Computed values

The reaction C(CH3)3* → H* + CH2C(CH3)2(g) (β-hydride elimination; the group's β H atom goes to a surface Si atom that is two bonds from its site) at the two atoms of one dimer (Si-C(CH3)3 and Si-H) on otherwise clean silicon (001)-(2×1) surface (2.36 nm² cell) was studied in r2SCAN+rVV10 (remark: a state with two lone dangling bonds may have a lower, spin-polarized form), where its zero-point energy correction to the reaction energy to the separated products equals -0.10 eV.

Within r2SCAN+rVV10, the reaction SiHCl(g) → SiHCl* (addition to dangling bonds; the Si atom bridges the two sites) at the two atoms of one dimer (bare Ge and bare Ge) on Si(001)-(2×1):H surface, apart from the reacting sites (2.36 nm² cell) (remark: other bonds change too) is found to have a zero-point vibrational contribution to the energy of reaction, with the separated reactants as the zero of energy and the product as the final state of 0.07 eV.